Computed values

compound, system, functional, remark, difference in gas-referenced transition-state energy between the covered and clean surfaces (covered − clean) [eV]
the reaction CH3OH* → CH2OH* + H* on Mo(110) precovered with 1.1 PhMe per nm², 1.75 nm² cell, RPBE//rev-vdW-DF2, the clean surface's cell may differ in width, 0.17